LiMg7 in P-6m2, (11-20) surface, 7.9 Å film by MACE-MPA-0 (machine-learned potential) -> surface energy γ 0.68 J/m^2
orthorhombic TaTiSi2(010) surface in Cmmm, 11.1 Å thick film by LDA -> electronic DOS in a window of about ±0.2 eV centered on the Fermi energy 0.595 states/eV per atom
3R-CuRhO2, Pb on the Rh site (Pb_Rh), sublattice concentration 1/7 by LDA+U (remark: doubtful) -> M_tot per cell 0.283 μ_B, maximum atom-resolved spin moment 0.023 μ_B
BaSrLiReO6 in F-43m by SevenNet-l3i5 (machine-learned potential) -> K_0 89 GPa
tetragonal WSi2 in I4/mmm, (001) surface, 3.9 Å film by PBE -> electronic DOS in a window of about ±0.2 eV centered on the Fermi energy 1.132 states/eV per atom
titanium(II) oxide, (10-11) thin film, ~7 Å thick, outermost O replaced by Se by r2SCAN -> work function φ 4.46 eV
triclinic YScAl2N4 in P1 by LDA -> atomic volume 10.5 Å³/atom
FeNi2 in I4/mmm, (110) surface, 3.6 Å film by PBE -> electronic DOS in a window of about ±0.2 eV centered on the Fermi energy 1.171 states/eV per atom, maximum atom-resolved spin moment 2.982 μ_B
Ga3TeS2, free-standing 2D crystal by rSCAN -> E_vac − E_CBM 3.94 eV
monoclinic Cd2Zn2SiGeS8 in C2/m by PBE -> density 4.148 g/cc, average nearest-neighbor distance 2.397 Å, length of lattice vector a 12.84 Å, b-axis lattice constant 7.360 Å, unit cell dimension c 7.362 Å, β angle of the conventional unit cell 124.9 degrees
orthorhombic Pt2GeSi(100) surface in Pmn21, 7.2 Å thick film by PBE -> electronic DOS in a window of about ±0.2 eV centered on the Fermi energy 0.390 states/eV per atom
monoclinic BiSb3Se3Te3 in Cm, neutral Se monovacancy (V_Se) (next to 6 Sb), vs. pure elements, 30 atoms/cell by r2SCAN+D3(BJ) -> formation energy 2.00 eV
trigonal Cd8SeS3Te4 in P3m1 by Stillinger-Weber (force field) -> elastic stiffness coefficient c44 24.79 GPa, highest Gamma-point phonon wavenumber of the calculated cell 341.9 1/cm, mixing energy relative to Cd2SeTe and Cd2STe in the P3m1 structure 0.193 meV per atom, Hill-averaged Poisson ratio 0.275, v_L (polycrystal) 3.854 km s⁻¹, aggregate shear-wave velocity V_S 2.148 km s⁻¹
3R-tungsten(IV) sulfide, free-standing 2D crystal, layer count 4 by HSE06@PBE (remark: doubtful) -> E_vac − E_CBM 3.58 eV
trigonal HfZrCN in P3m1 by SevenNet-l3i5 (machine-learned potential) -> lowest optical phonon frequency at Γ (imaginary shown as negative) 152.4 1/cm
tetragonal Al2PAs in P-4m2, N on the P site (N_P), sublattice concentration 1/8 by PBE (remark: doubtful: it includes the strain energy of another functional's geometry) -> energy of substitution 0.07 eV
orthorhombic platinum monosilicide in Pnma, Ag on the Pt site (Ag_Pt), Ag doping level: 12.5% by PBE -> electronic DOS in a window of about ±0.4 eV centered on the Fermi energy 0.290 states/eV per atom
cubic K2AgInBr6 in Fm-3m by LDA -> atomic volume 30.6 Å³/atom
KTl2Bi in Fm-3m by revPBE (remark: doubtful) -> electronic DOS in a window of about ±0.2 eV centered on the Fermi energy 0.133 states/eV per atom
monoclinic Mg2SnSiAs4 in C2, neutral Si on the Sn site (Si_Sn), referenced to the elemental phases, 32 atoms per supercell, biaxial ε_∥ = -3% in (110) by PBE (remark: doubtful: it includes the strain energy of another functional's geometry) -> formation energy -0.27 eV
cubic dimagnesium germanide(111) surface, 18.4 Å thick film by HSE06+D3(BJ) -> E_vac − E_CBM 2.71 eV
La4HfZr3O14 in R-3m by MACE-MPA-0 (machine-learned potential) -> formation energy from the elements -3.68 eV/atom
Li2AuNiO4 in I-4m2, (100) surface, 8.6 Å film by PW91 -> work function φ 4.98 eV
CaCdF4 in Pmmn, Sb substituting for Ca, 1 in 4 by PBE -> length of lattice vector a 3.885 Å, b-axis lattice constant 5.554 Å, unit cell dimension c 7.973 Å, mean dopant-site bond length (CN = 8) 2.349 Å, change in cell volume per atom 3.718 %
rhombohedral diantimony trisulfide in R-3m by optB88-vdW -> calculated electronic band gap 0.23 eV [expt.: Sb2S3 (orthorhombic, Pnma): band gap = 1.72 eV (298 K, direct)]
orthorhombic TaNb2CN2 in Immm by PBEsol -> electronic DOS in a window of about ±0.2 eV centered on the Fermi energy 0.424 states/eV per atom
cubic Tl4BrCl3 in Pm-3m by MACE-MPA-0 (machine-learned potential) -> atomic volume 36.0 Å³/atom
HfTa2O6 in P-3m1, (11-20) surface, 3.6 Å film by PBE (remark: doubtful: it includes the strain energy of another functional's geometry) -> surface energy γ 0.58 J/m^2
orthorhombic RuNiGe2(010) surface in Pmc21, 12.3 Å thick film by r2SCAN -> electronic DOS in a window of about ±0.2 eV centered on the Fermi energy 0.435 states/eV per atom
monoclinic HfMoAs4 in Cm by PBEsol -> length of lattice vector a 9.327 Å, b-axis lattice constant 3.354 Å, unit cell dimension c 7.838 Å, density 8.894 g/cc, average nearest-neighbor distance 2.593 Å, β angle of the conventional unit cell 119.0 degrees
GaAl3N4 in P3m1, neutral Al vacancy (site 3 of 3), 32-atom cell, from the pure elements by LDA -> formation energy 9.76 eV
trigonal TiSiC2 in P3m1, neutral C on the Si site (C_Si) (site 2 of 4), vs. pure elements, 48 atoms/cell by PBE+D2 (remark: doubtful: it includes the strain energy of another functional's geometry) -> formation energy 4.41 eV